First-principles data

With harmonic transition-state theory on optB88-vdW//rev-vdW-DF2, we obtain for Rh(CH2CHCH2)3* + O* -> Rh(CH2CHCH2)2* + CH2CH(CH2)O* on Rh (211) (remark: the same calculation in rev-vdW-DF2 missed its lab check on barriers; a much lower path may exist; only an estimate, as no saddle converged) a log10 of the forward rate constant in site⁻¹ s⁻¹ at 200 °C and unit coverages of 1.6, a log10 of the forward rate constant in site⁻¹ s⁻¹ at 300 °C and unit coverages of 3.6, a log10 of the forward rate constant in site⁻¹ s⁻¹ at 400 °C and unit coverages of 5.1 and a log10 of the reverse rate coefficient in s⁻¹ per surface site at 300 °C, for unit coverages of the reacting species of 5.6.
Calculations on the reaction Mo(CH3C(CH2)(CH3)N)((CH3)3CN)(N(CH3)2)2* → Mo((CH3)3CN)(N(CH3)2)2* + CH3C(CH2)(CH3)N* on Mo(110) with harmonic transition-state theory on r²SCAN+rVV10//rev-vdW-DF2 (remark: the same calculation in rev-vdW-DF2 missed its lab check on barriers; only an estimate, as no saddle converged) yield a log₁₀ of the forward rate constant kf (s⁻¹) at 200 °C of 4.2, a log₁₀ of the forward rate constant kf (s⁻¹) at 300 °C of 5.9, a log₁₀ of the forward rate constant kf (s⁻¹) at 400 °C of 7.2 and a log10 of the reverse rate coefficient in s⁻¹ per surface site at 300 °C, for unit coverages of the reacting species of -9.0.
Calculations on the elementary step CH3CH2C* → CH3CHC* + H* on the N-terminated (10-11) surface of ε-phase TaN with harmonic transition-state theory on optB88-vdW//rev-vdW-DF2 (remark: the same calculation in rev-vdW-DF2 missed its lab check on barriers; the barrier may be too low, as DFT didn't follow the whole path) yield a log₁₀ of the forward rate constant kf (s⁻¹) at 200 °C of 8.2, a log₁₀ of the forward rate constant kf (s⁻¹) at 300 °C of 9.0, a log₁₀ of the forward rate constant kf (s⁻¹) at 400 °C of 9.6 and a log10 of the reverse rate coefficient in s⁻¹ per surface site at 300 °C, for unit coverages of the reacting species of 4.2.
With harmonic transition-state theory on rev-vdW-DF2, we obtain for the reaction HCl* + O* → OH* + Cl* on Al-terminated γ-TiAl(110) (remark: this method missed its lab check on barriers) a log10 of the forward rate constant in site⁻¹ s⁻¹ at 200 °C and unit coverages of 11.0, a log10 of the forward rate constant in site⁻¹ s⁻¹ at 300 °C and unit coverages of 11.1 and a log10 of the forward rate constant in site⁻¹ s⁻¹ at 400 °C and unit coverages of 11.2.
Calculations on the reaction Ru(tmm)(CO)2* → Ru(CO)2* + tmm* on Ru(0001) precovered with 9.8 O per nm² (1.02 nm² cell, tmm: trimethylenemethane) with harmonic transition-state theory on optB88-vdW//rev-vdW-DF2 (remark: the same calculation in rev-vdW-DF2 missed its lab check on clean surfaces' barriers; the layer rearranges into a higher form than its reference, and a lower one may exist; the barrier may be too low, as DFT didn't follow the whole path; DFT didn't follow the whole path) yield a log₁₀ of the forward rate constant kf (s⁻¹) at 200 °C of -23.7, a log₁₀ of the forward rate constant kf (s⁻¹) at 300 °C of -17.5, a log₁₀ of the forward rate constant kf (s⁻¹) at 400 °C of -13.1 and a log10 of the reverse rate coefficient in s⁻¹ per surface site at 300 °C, for unit coverages of the reacting species of -22.4.
With harmonic transition-state theory on rev-vdW-DF2, we obtain for the formation of adsorbed EtCp and SiH3 from adsorbed cyclo[C(CH2CH3)(SiH3)CHCHCHCH] on nickel-terminated delta-Ni2Si(100) (axis convention b < a < c) (remark: this method missed its lab check on barriers; it probably has a faster way to split) a log₁₀ of the forward rate constant kf (s⁻¹) at 200 °C of 1.6, a log₁₀ of the forward rate constant kf (s⁻¹) at 300 °C of 3.9, a log₁₀ of the forward rate constant kf (s⁻¹) at 400 °C of 5.4, a log10 of the reverse rate coefficient in s⁻¹ per surface site at 300 °C, for unit coverages of the reacting species of -2.7 and a log10 of the reactive sticking coefficient at 300 °C of 0.0.
With harmonic transition-state theory on RPBE//rev-vdW-DF2, we obtain for the reaction Al(iPr-amd)(CH3)* → Al(iPr-amd)* + CH3* on Al-terminated θ-CuAl2(001) (iPr-amd: N,N'-diisopropylacetamidinate) a log₁₀ of the forward rate constant kf (s⁻¹) at 200 °C of 13.0, a log₁₀ of the forward rate constant kf (s⁻¹) at 300 °C of 13.1, a log₁₀ of the forward rate constant kf (s⁻¹) at 400 °C of 13.1 and a log10 of the reverse rate coefficient in s⁻¹ per surface site at 300 °C, for unit coverages of the reacting species of 12.1.
Calculations on the reaction CHCHC* → CHC* + CH* on Ir(211) with harmonic transition-state theory on RPBE//rev-vdW-DF2 yield a log₁₀ of the forward rate constant kf (s⁻¹) at 200 °C of -1.6, a log₁₀ of the forward rate constant kf (s⁻¹) at 300 °C of 1.0, a log₁₀ of the forward rate constant kf (s⁻¹) at 400 °C of 2.8 and a log10 of the reverse rate coefficient in s⁻¹ per surface site at 300 °C, for unit coverages of the reacting species of -1.1.